1. rhombohedral MgCd2ZnS4 (R3m), (11-20) slab, slab thickness = 10.0 Å: PBEsol E_surf 0.5 J m-2
2. hexagonal La2Zn6Ge3 (P-62m), (10-10) slab, slab thickness = 19.7 Å: HSE06 (remark: doubtful: it includes the strain energy of another functional's geometry) E_surf 1.1 J m-2
3. monoclinic TiCo2NiSi2 (P2_1/m), (0 1 0) slab, slab thickness = 5.4 Å: HSE06 (remark: doubtful: it includes the strain energy of another functional's geometry) E_surf 2.6 J m-2
4. tetragonal Ag5Ga4 (I4/mmm), (1 0 0) slab, slab thickness = 9.9 Å: r2SCAN E_surf 0.8 J m-2
5. monoclinic PdNi2Sn4 (C2/m), (1 1 0) slab, slab thickness = 3.9 Å: HSE06 (remark: doubtful: it includes the strain energy of another functional's geometry) E_surf 1.1 J m-2
6. BaCaAu2 (Fm-3m), (110) surface, 10.7 Å film: PET-MAD-S 1.6 (machine-learned potential) E_surf 0.4 J m-2
7. cubic Rb2AgNiF6 (Fm-3m), (1 1 0) slab, slab thickness = 8.9 Å: SevenNet-l3i5 (machine-learned potential) E_surf 0.5 J m-2
8. α-cristobalite silicon dioxide (P4_12_12), (1 0 1) slab, slab thickness = 8.2 Å: PET-MAD-S 1.6+D3(BJ) (machine-learned potential) E_surf 1.3 J m-2; vs experiment: SiO2 (amorphous): mean surface energy 0.27 J/m² (surface enthalpy)
9. rhombohedral In4AlAs3Sb2 (R3m), (11-20) slab, slab thickness = 6.5 Å: optPBE-vdW (remark: doubtful: it includes the strain energy of another functional's geometry) E_surf 0.5 J m-2
10. rhombohedral LiSnS2 (R-3m), (10-10) slab, slab thickness = 5.4 Å: r²SCAN+D3(BJ)-ATM E_surf 0.5 J m-2
11. tetragonal ordered In0.2Al0.8Sb (I-4), (1 0 0) slab, slab thickness = 9.8 Å: HSE06 (remark: doubtful: it includes the strain energy of another functional's geometry) E_surf 0.9 J m-2
12. tetragonal MnAg3Se4 (I-42m), (1 0 0) slab, slab thickness = 11.7 Å: PBEsol E_surf 0.2 J m-2
13. Ru4PdSi5 (P4/mmm), (110) surface, 4.1 Å film: r2SCAN E_surf 1.5 J m-2
14. Nb2W4Mo3 (P-3m1), (10-10) surface, 7.8 Å film: SG4 E_surf 3.6 J m-2
15. Ti2TaAl3 (Cmmm), (010) surface, 11.9 Å film: PBEsol E_surf 1.8 J m-2
16. Pt8Te (I4/mmm), (001) surface, 7.9 Å film: PBEsol E_surf 1.8 J m-2
17. orthorhombic WVO4 (Pbcn), (0 1 0) slab, slab thickness = 16.6 Å: WC (remark: not the ground state; doubtful: it includes the strain energy of another functional's geometry) E_surf 1.8 J m-2
18. cubic RuCoGaGe (F-43m), (1 1 0) slab, slab thickness = 6.2 Å: HSEsol (remark: doubtful: it includes the strain energy of another functional's geometry) E_surf 1.7 J m-2
19. orthorhombic ZrMoN2 (Pnma), (0 1 0) slab, slab thickness = 7.6 Å: r²SCAN+SOC (remark: doubtful: it includes the strain energy of another functional's geometry) E_surf 2.4 J m-2
20. trigonal TaAlN2 (P3m1), (11-20) slab, slab thickness = 7.8 Å: HSEsol (remark: doubtful: it includes the strain energy of another functional's geometry) E_surf 1.3 J m-2
21. EuRu2As2 (I4/mmm), (101) surface, 11.6 Å film: PBEsol E_surf 1.6 J m-2
22. rhombohedral Ba2PdSe (R-3m), (11-20) slab, slab thickness = 9.1 Å: SevenNet-l3i5 (machine-learned potential) E_surf 0.4 J m-2
23. tetragonal Hf4NbC2N3 (I4mm), (1 1 0) slab, slab thickness = 6.8 Å: HSE06 (remark: doubtful: it includes the strain energy of another functional's geometry) E_surf 1.6 J m-2
24. rhombohedral InGa3PAs3 (R3m), (11-20) slab, slab thickness = 4.0 Å: PBEsol E_surf 0.5 J m-2
25. Mg2Cd3Se2Te3 (Imm2), (010) surface, 6.7 Å film: HSE06 E_surf 0.3 J m-2
26. orthorhombic ordered Mg0.5Cd0.5S (Pna2_1), (0 1 0) slab, slab thickness = 4.1 Å: r2SCAN E_surf 0.5 J m-2
27. Fe4CoPt3 (I4/mmm), (100) surface, 3.8 Å film: EAM (force field) E_surf 2.6 J m-2
28. La2Rh2Au (Cmmm), (110) surface, 7.6 Å film: WC (remark: doubtful: it includes the strain energy of another functional's geometry) E_surf 1.4 J m-2
29. hexagonal Sc3Ru2IrAl3 (P-62m), (10-10) slab, slab thickness = 5.9 Å: HSE06 (remark: doubtful: it includes the strain energy of another functional's geometry) E_surf 1.7 J m-2
30. orthorhombic Ir2Pt (Cmcm), (0 0 1) slab, slab thickness = 9.6 Å: r²SCAN+rVV10 E_surf 3.2 J m-2
31. tetragonal Pt2NiCu3 (I4_1/amd), (0 0 1) slab, slab thickness = 16.5 Å: EAM (force field) E_surf 2.6 J m-2
32. tetragonal scandium monogermanide (I4_1/amd), (1 0 1) slab, slab thickness = 7.6 Å: r2SCAN E_surf 1.4 J m-2